DFT results

Compound & Space group & experimental value & Method & Remark & Formation energy [eV per atom] \\
\hline
Pd5ZnAs & P4/mmm & - & vdW-DF3-opt1 & - & -0.4 \\
Sc2NbSi2 & P4/mbm & - & HSE06 & - & -0.7 \\
NaLi3H4Se4 & C2 & - & PET-MAD-S 1.6+D3(BJ) (machine-learned potential) & - & -0.7 \\
TiTaSi & P4/nmm & - & TM & - & -0.6 \\
Mg4Hg3O7 & I4/mmm & - & AM05 & doubtful: it includes the strain energy of another functional's geometry & -1.7 \\
Au3CuCl4 & I-42m & - & PBEsol & - & 0.0 \\
Ag2Ga2SSe3 & C2 & - & LDA & doubtful: it includes the strain energy of another functional's geometry & -0.4 \\
CuAu2Zn & I-4m2 & - & MACE-MPA-0 (machine-learned potential) & - & -0.1 \\
fluorite-type SnO2 & Fm-3m & SnO2 (rutile, P42/mnm): formation enthalpy = -138.8 kcal/mol & r2SCAN & - & -1.6 \\
CoGe2 & P-62m & - & r2SCAN+rVV10 & - & 0.2 \\
HfN & P6_3/mmc & HfN (B1, Fm-3m): formation enthalpy = -88.2 kcal/mol, or -1.91 eV/atom (298 K) & WC & - & -2.1 \\
Ta2Nb4AsP5 & Cm & - & SevenNet-0 (machine-learned potential) & - & -0.9 \\
MgZn3Se2Te2 & P3m1 & - & vdW-DF2 & - & -0.7 \\
In2GaAlSb2AsP & Cm & - & HSE06 & - & -0.3 \\
FeIrRhGe & F-43m & - & HSE06 & - & -0.4 \\
La2AgCuSi2 & P-6m2 & - & MS-PBEl & - & -0.6 \\